Calculated properties

Experiment gives SiC (F-43m) a density of 3.21 g/cm³ (β (3C), 293 K) and a = 4.36 Å (3C, 298 K). At the GGA-PBE level, 3C-SiC (F-43m) shows a density of 3.156 g/cm³, an average nearest-neighbor distance ⟨dNN⟩ of 1.899 angstrom, a length of lattice vector a of 4.386 angstrom and a smallest separation between any silicon atom and another atom of 1.899 angstrom. According to r²SCAN, PtCu5Al2 (R-3m) has a density of 9.352 g/cm³, an average nearest-neighbor distance ⟨dNN⟩ of 2.474 angstrom, a length of lattice vector a of 4.142 angstrom, a unit cell dimension c of 20.32 angstrom and a mean Pt-site bond distance (CN = 14) of 2.720 angstrom.